With DFT (r2SCAN), we obtain for Cd2Zn3S4Se (I-4m2) a lowest optical phonon at the zone centre (negative if imaginary) of 34.53 cm⁻¹, a mean lattice thermal conductivity at 300 K of 5.688 W/(m K), a lattice thermal conductivity across the c axis at 300 K of 6.744 W/(m K) and a mean lattice thermal conductivity at 300 K with a single isotope of each element of 5.845 W/(m K).

Calculations on 2H-AuAlO2 (P63/mmc) with DFT-PBEsol (remark: without LO-TO splitting) yield a highest zone-center phonon of 774 cm-1.

With DFT-PBEsol, we obtain for CuPdSc (I4mm) a resistivity times mean free path, ρλ (mean over directions) of 11.09 10⁻¹⁶ Ω m², a resistivity times mean free path, ρλ (in the basal plane) of 11.26 10⁻¹⁶ Ω m², a resistivity times mean free path, ρλ (along c) of 10.78 10⁻¹⁶ Ω m² and a Poisson's ratio (Hill average) of 0.370.

With GW (G0W0@HSE06), we obtain for AlSc2N3 (P-3m1) (-1% equibiaxial strain in (0001)) a computed band gap of 1.68 eV.

Calculations on GaLaSi (Pmmm) with hybrid DFT (HSE06) yield a volume of 22.3 Å³/atom.

With DFT (r2SCAN), we obtain for HfTiCu (P4/mmm) a resistivity at 300 K of 44.5 μΩ cm.

Calculations on Nb4B2SnSb (P-6m2) with TM yield a density of states within about 0.2 eV of the Fermi level of 0.327 states/eV per atom.

Calculations on MoGeO2 (R-3m) ([11-20] axis strained uniaxially by -1%) with hybrid DFT (HSE06) yield a mean Fermi velocity of 7.430 10⁵ m/s, an energy relative to the unstrained cell of 1.246 meV/atom and a uniaxial stress, positive in tension of -3.107 GPa.

Calculations on Ag2Al (P-62m) with rev-vdW-DF2 yield a volume of 16.5 Å³/atom.

Calculations on AlCuNi2 (I4/mmm) (-0.5% equibiaxial strain in (001)) with DFT-PBEsol yield a density of states within about 0.2 eV of the Fermi level of 0.336 states/eV per atom and a mean Fermi velocity of 6.586 10⁵ m/s.

With DFT-PBEsol, we obtain for GaNi3 (Pm-3m) (remark: without LO-TO splitting) a highest zone-center phonon of 287 cm-1.

With PET-OMAD-S+D3(BJ) (machine-learned potential), we obtain for S (sulphur) (Cmme) a lowest optical phonon at the zone centre (negative if imaginary) of 62.11 cm⁻¹.

Calculations on Al2Ga2B3P7 (I-4m2) with r2SCAN0+SOC yield a computed band gap of 2.22 eV.

With PBEsol+SOC, we obtain for Sn2Mn2Ba (I4/mmm) a density of states within about 0.2 eV of the Fermi level of 0.408 states/eV per atom, a largest spin moment on one atom of 3.504 μB and a largest orbital moment on one atom, in size of 0.029 μB.

With MACE-MPA-0 (machine-learned potential), we obtain for Cd4SnS2Te3 (R3m) (remark: without LO-TO splitting) a highest zone-center phonon of 217 cm-1.

With r2SCAN+rVV10, we obtain for Mo3CrZrTa (R3m) (cell parameters taken from HfZrCrMo3) (remark: doubtful: the average over energy may be far from the value at the Fermi level itself, and can even change the other way) a density of states within about 0.2 eV of the Fermi level of 0.583 states/eV per atom.